Calculated properties

| Compound | Symmetry | Case | Theory | Substitutional energy [eV] |
|---|---|---|---|---|
| YSc2Pd4Zn | #166 | Li_{Zn}, 1 in 4 | MACE-MPA-0 (machine-learned potential) | 0.13 |
| Heusler NbCo2Al | #225 | Pb_{Co}, 1 in 16 | PBEsol | 4.26 |